formula; case; method; remark; result
polar o-Hf0.5Zr0.5O2 co-doped on the cation sublattice with Ba (3.12%) and W (3.12%); stress-free, one SQS (Hf15Zr15BaWO64), homogeneous switching, polar layers become spacers and spacers become polar; r2SCAN+rVV10; not checked against measurements; "energy barrier for polarization reversal 47.9 meV per formula unit; reaction energy of polarization switching, E_final − E_initial, without dopant rearrangement 0.3 meV per formula unit; ferroelectric polarization Ps along c, half of the total reversal 2P_s 52.4 μC/cm2"
polar o-ZrO2 co-doped on the cation sublattice with Sr (3.12%) and W (3.12%); zero pressure, single Zr30SrWO64 SQS realization, uniform (no nucleation or domain walls) switching through the tetragonal phase; DFT-LDA; not checked against measurements; "energy barrier for polarization reversal 30.0 meV per formula unit; reaction energy of polarization switching, E_final − E_initial, without dopant rearrangement -6.1 meV per formula unit; ferroelectric polarization Ps along c, half of the total reversal 2P_s 55.6 μC/cm2"
polar o-ZrO2 co-doped on the cation sublattice with Y (9.38%) and V (9.38%); unstressed, one Zr26Y3V3O64 SQS, +P to −P along the lowest unconstrained path located, 32 f.u. switched; r2SCAN+rVV10; "not checked against measurements; the polar phase is strongly distorted; the path passes a structure below both polar states"; energy barrier for polarization reversal 12.5 meV per formula unit
polar orthorhombic (Pca21) ZrO2 with Be on 3.12% of the cation sites and compensating vacancies on 1.56% of the O sites; biaxially strained (0%) (001) film, single Zr31BeO63 SQS, coherent polarization reversal through the tetragonal structure; DFT (r2SCAN); not checked against measurements; "energy barrier for polarization reversal 22.5 meV per formula unit; reaction energy of polarization switching, E_final − E_initial, without dopant rearrangement 4.7 meV per formula unit; ferroelectric polarization Ps along c, half of the total reversal 2P_s 46.5 μC/cm2"